First-principles data

DFT (PBEsol) run on monoclinic yttrium orthotantalate (space group P21) finished: energy relative to the P2/c structure = 61.72 meV/atom